First-principles data

the reaction CH3CNCH3* + O* → CH3NCCH2* + OH* on Ru(10-11) was studied in rev-vdW-DF2, where its stretched C-H bond length in the TS geometry (bond breaking) equals 1.53 Å, its forming H-O bond distance at the TS equals 1.16 Å, its magnitude of the imaginary frequency at the transition state in the rigid-slab approximation equals 1235 cm-1, its net charge on the adsorbate at the saddle point (Bader partitioning) equals -1.19 e and its zero-point energy correction to the forward activation energy equals -0.14 eV.
Within rev-vdW-DF2, CH3CCH* + O* → CH2CCH* + OH* on Mo(110) is found to have a stretched C-H bond length in the TS geometry (bond breaking) of 1.50 Å, a forming H-O bond distance at the TS of 1.18 Å, a magnitude of the imaginary frequency at the transition state in the rigid-slab approximation of 1228 cm-1, a net charge on the adsorbate at the saddle point (Bader partitioning) of -1.99 e and a zero-point energy correction to the forward activation energy of -0.15 eV.
Within rev-vdW-DF2, the elementary step CNC(CH3)NC* + * → CNC(CH2)NC* + H* on Rh(111) is found to have a stretched C-H bond length in the TS geometry (bond breaking) of 1.83 Å, a magnitude of the imaginary frequency at the transition state in the rigid-slab approximation of 361 cm-1, a net charge on the adsorbate at the saddle point (Bader partitioning) of -0.69 e and a zero-point energy correction to the forward activation energy of -0.19 eV.
CH3* + O* → CH2* + OH* on Ir(111) was studied in rev-vdW-DF2, where its stretched C-H bond length in the TS geometry (bond breaking) equals 1.40 Å, its forming H-O bond distance at the TS equals 1.21 Å, its magnitude of the imaginary frequency at the transition state in the rigid-slab approximation equals 1474 cm-1, its net charge on the adsorbate at the saddle point (Bader partitioning) equals -0.65 e and its zero-point energy correction to the forward activation energy equals -0.16 eV.